Compound & Symmetry & System & Method & Remark & Result \\
\hline
CeSn & Pm-3m & - & DFT-HSE06 & - & E_f -1.02 eV/atom \\
Fe3CoSi4 & R3 & - & DFT-HSE06 & doubtful & mean atomic volume 11.1 A^3/atom \\
Cu2Cr3TaS8 & R-3m & spins 120° order & DFT-PBEsol & - & electronic density of states near the Fermi level (within about 0.4 eV) 0.284 states/eV per atom; largest local magnetic moment (spin contribution) 2.368 μB; magnetic energy difference ΔE vs. the FM-start calculation -0.223 meV per Cr atom \\
HfPtO4 & I41md & - & MACE-MPA-0 (machine-learned potential) & - & polycrystalline shear modulus in the Voigt-Reuss-Hill approximation 64.88 GPa; Hill Young's modulus EH 175.8 GPa; c11 368.0 GPa; c12 45.66 GPa; c13 165.4 GPa; c33 352.4 GPa \\
ordered Ta0.5Nb0.5Mo4 & P4/m & biaxially strained by +0.5% in the (100) plane & DFT-r2SCAN & - & c-axis lattice parameter 3.190 Å; calculated density 10.69 g/cm^3; average nearest-neighbour interatomic distance 2.737 Å; min. Ta–1NN distance 2.772 Å; longest Ta bond length in the first coordination shell 2.788 Å; out-of-plane strain normal to (100) -0.496 % \\
MgAuB4 & P6/mmm & - & WC & - & electronic density of states near the Fermi level (within about 0.2 eV) 0.302 states/eV per atom \\
RbLiWO4 & P63 & - & G0W0+BSE & - & binding energy of the lowest Q = 0 exciton 2.536 eV; EX (lowest bright state) 5.095 eV; real part of the complex refractive index at 589 nm with excitonic effects 1.646 \\
AuCu2Al & P4/mmm & - & EAM (force field) & without LO-TO splitting & ω_max(Γ) 269 cm^-1 \\
InB2N3 & P63/m & - & rVV10 & - & theoretical electronic band gap 2.11 eV \\
GdVO4 & P4/nbm & - & optB88-vdW+U+SOC & - & magnetic moment per atom 1.16 Bohr magnetons per atom \\
C2H12Ga2N2 & P21/c & - & HSE06+BSE & - & binding energy of the lowest Q = 0 exciton 1.167 eV; EX (lowest bright state) 5.014 eV; real part of the complex refractive index at 589 nm with excitonic effects 1.815 \\
BaPbIrGe2 & I4mm & - & LDA (VWN) & - & electronic density of states near the Fermi level (within about 0.2 eV) 0.375 states/eV per atom \\